{"compound": "MgBrI", "space_group": "P3m1", "system": "sheet, 2 layers", "method": "DFT (LDA)", "cleavage energy E_cl [J/m2]": 0.12}